DFT results

CaNiPt$_3$O$_8$ [R$\bar{3}$m] by r2SCAN+U → band-gap shift per unit pressure 10.9 meV/GPa, calculated change in band gap per unit volumetric strain -0.77 eV, calculated derivative of the smallest direct gap with respect to ln V -0.68 eV, relative change in magnetic moment per unit volumetric strain, (dM/M)/(dV/V) -0.03, bulk modulus B 71.0 GPa
WSb$_2$O$_6$ [Aea2] by r2SCAN → band-gap shift per unit pressure -154 meV/GPa, calculated change in band gap per unit volumetric strain 6.55 eV, calculated derivative of the smallest direct gap with respect to ln V 6.49 eV, bulk modulus B 42.4 GPa